SrHfSiO5 (C2/c), (100) surface plane, against: GaN
functional: band alignment (HSE06, as a correction to r²SCAN)
barrier for electrons from GaN by HSE06: 2.25 eV
barrier for holes from GaN by HSE06: 1.01 eV
limiting barrier from GaN by HSE06 at the most stable face: 1.01 eV